r²SCAN run on (110) Sc2AlSi surface (space group Amm2, no. 38) finished: workfunction = 4.1 eV